DFT results

low-density amorphous structure of InGaZnO$_4$ at 5.53 grams per cubic centimetre, Ga atom (bonded to 4 O; 2.61 Å from the defect) at interstitial H (charge -1; as a hydroxyl; nearest metals Zn at 2.4 Å, Ga at 2.4 Å, Ga at 2.5 Å, Ga at 2.6 Å and In at 2.7 Å) by HSE06 on r²SCAN geometries (remark: such values missed their lab check; a learned potential made the glass; metals trap two of the electrons, and in HSE06 such forms are almost never as stable as charge +1; includes a lasting rearrangement of the glass) => nuclear quadrupole coupling constant C_Q of ⁷¹Ga 17.8 MHz